Calculated properties

Zr₂Sn₃S₁₀ (P3̄m1) by DFT (LDA) → cell volume per atom 21.2 Å³/atom
TiWVC₃ (P3m1) by DFT-HSE06 → cell volume per atom 9.6 Å³/atom
ZrIr₂Pt (P4/mmm) by DFT-HSE06 → cell volume per atom 15.5 Å³/atom
Hg₃SSe₂ (P3m1) by SOGGA → cell volume per atom 27.5 Å³/atom